alpha-quartz SiO2, nitrogen-on-oxygen substitution next to a nitrogen-on-oxygen substitution, -1 charge state, S = 1/2, symmetry close to C1 by PBEsol on HSE06 geometries (remark: HSE06, which gave the structure, may spread the hole too far) → total nitrogen spin population 0.90 electrons, total oxygen spin population 0.07 electrons, total silicon spin population 0.03 electrons
monoclinic HfO2, hydrogen at an interstitial site, charge state -1, free-carrier scattering neglected, defect concentration 1 × 10²⁰ cm⁻³, T = 300 K, RTA by HSE06 (partly with r2SCAN force constants) + T-matrix and Boltzmann transport (remark: the same calculation in r2SCAN missed its lab check on dopants that give free carriers; the defect's scattering is probably a little low; the host's anharmonic force constants fit less well than usual) → frequency at which the cumulative κL reaches 50% of its total 2.2 THz, phonon mean free path at 50% cumulative thermal conductivity 37 nm
a-InGaZnO4 obtained at a quenching rate of 3 K ps⁻¹, Ga atom (with a share of the trapped electrons; neighbours O at 1.88, 1.88 and 1.97 Å; nearest metal Zn at 2.51 Å; 1.41 Å from the defect) at an O vacancy (charge 0; the missing O was bonded to 2 Ga and 1 Zn; nearest metals Ga at 1.4 Å, Zn at 1.4 Å, Ga at 2.1 Å, Zn at 3.5 Å and Zn at 3.6 Å) by HSE06 on r2SCAN geometries (remark: such values missed their lab check; a learned potential made the glass) → C_Q(⁷¹Ga) -24.0 MHz, EFG asymmetry parameter η 0.83
thermal Ru ALD on Ru(0001) using a Ru(EtCp)2/NH3/H2 pulse sequence, doses: 10 Pa for 2 s then 100 Pa for 10 s then 100 Pa for 10 s, with 5 s purges by a mean-field microkinetic model on r2SCAN+rVV10//rev-vdW-DF2 (worse than guessing on published processes) (remark: this model missed its lab check; the model has no sink for the precursor's carbon, so any that stays limits growth; no growth of Ru, with solid C favoured; that may be false, as this functional puts deposition too far uphill) → net per-cycle Ru growth at 100 °C 0.00 atoms/nm², net per-cycle Ru growth at 200 °C 0.00 atoms/nm², net per-cycle Ru growth at 300 °C 0.053 atoms/nm²